| formula | symmetry | system | method | remark | result |
|---|---|---|---|---|---|
| vanadium diselenide | P-3m1, no. 164 | - | r²SCAN | not the ground state | near-Fermi-level density of states (DOS, window half-width ≈ 0.2 eV) 0.432 states/eV per atom; mean Fermi speed 2.576 10⁵ m/s; spin polarization near EF 49.86 %; max. atomic spin moment ms 1.197 Bohr magnetons |
| Ge2Si2TiW | F222, no. 22 | (1 1 0) face, film 4.1 angstroms in thickness | LDA | - | near-Fermi-level density of states (DOS, window half-width ≈ 0.2 eV) 0.552 states/eV per atom |
| ZrSi | - | (010) film, about 10 Å thick, with Pd for the outermost Zr | PBE | - | near-Fermi-level density of states (DOS, window half-width ≈ 0.2 eV) 0.442 states/eV per atom |
| NbW | Cmmm, no. 65 | (0 1 0) face, film 20.5 angstroms in thickness | PBE | - | near-Fermi-level density of states (DOS, window half-width ≈ 0.2 eV) 0.769 states/eV per atom |
| GeNb2Se | Imm2, no. 44 | (1 0 0) face, film 6.9 angstroms in thickness | PBE | - | near-Fermi-level density of states (DOS, window half-width ≈ 0.2 eV) 0.879 states/eV per atom |
| CuIn2 | C2/m, no. 12 | (0 1 0) face, film 3.5 angstroms in thickness | PBEsol | doubtful | near-Fermi-level density of states (DOS, window half-width ≈ 0.2 eV) 0.632 states/eV per atom |
| iron monoaluminide | - | (110) film, ≈8-Å-thick layer | PBE | - | near-Fermi-level density of states (DOS, window half-width ≈ 0.2 eV) 0.944 states/eV per atom; spin polarization near EF -55.81 %; max. atomic spin moment ms 2.113 Bohr magnetons |
| CN4Nb5 | I4/m, no. 87 | - | PBEsol | - | near-Fermi-level density of states (DOS, window half-width ≈ 0.2 eV) 0.388 states/eV per atom; G_VRH 151.4 GPa; aggregate Young's modulus Y (VRH) 393.4 GPa; elastic tensor component C11 591.9 GPa; elastic tensor component C12 207.8 GPa; elastic tensor component C13 153.6 GPa |
| Cu | Fm-3m | (110) surface, 11.3 Å film | r²SCAN | - | near-Fermi-level density of states (DOS, window half-width ≈ 0.2 eV) 0.274 states/eV per atom |
| hcp elemental silver | P6_3/mmc, no. 194 | - | PBEsol | - | near-Fermi-level density of states (DOS, window half-width ≈ 0.2 eV) 0.289 states/eV per atom |
| ordered Hf0.75Zr0.25N | Imm2, no. 44 | - | r²SCAN | - | near-Fermi-level density of states (DOS, window half-width ≈ 0.2 eV) 0.239 states/eV per atom |
| FeB-type TiSi | Pnma | (010) surface, 7.3 Å film | LDA | - | near-Fermi-level density of states (DOS, window half-width ≈ 0.2 eV) 0.698 states/eV per atom |
| C3NbTaTi | Imm2, no. 44 | (0 1 0) face, film 8.8 angstroms in thickness | PBE | - | near-Fermi-level density of states (DOS, window half-width ≈ 0.2 eV) 0.245 states/eV per atom |
| PdNi | R-3m | (11-20) surface, 6.6 Å film | PBE | - | near-Fermi-level density of states (DOS, window half-width ≈ 0.2 eV) 1.572 states/eV per atom; spin polarization near EF -77.43 %; max. atomic spin moment ms 0.907 Bohr magnetons |
| NiRu | P4/mmm | (110) surface, 9.0 Å film | PBEsol | - | near-Fermi-level density of states (DOS, window half-width ≈ 0.2 eV) 1.540 states/eV per atom |
| Ag2Mo3 | C2/m, no. 12 | (1 0 0) face, film 13.6 angstroms in thickness | LDA | - | near-Fermi-level density of states (DOS, window half-width ≈ 0.2 eV) 0.711 states/eV per atom |